Calculated properties

Task: estimate the r2SCAN result for Ir3MgCa2 [No. 194].
Answer: ΔHf -0.45 eV per atom

Task: estimate the r2SCAN result for PdLaSi [No. 129].
Answer: atomic volume 21.9 Å³ per atom